## HfZrS₄ [P1]
DFT (PBEsol) results
remark: doubtful: it includes the strain energy of another functional's geometry
E_rel (reference: C2/m ordering, 33% unlike pairs): 0.171 meV per atom